Ti₄FeCo₅Ga₂ in Amm2 | DFT (PBE) | mean distance from Co to its 12 nearest neighbours 2.601 Å